Computed values

Calculations on Bi₄AuPd₂ (R-3m, rhombohedral) with mBEEF yield a density of states N(E) averaged over approximately EF ± 0.2 eV of 0.407 states/eV per atom.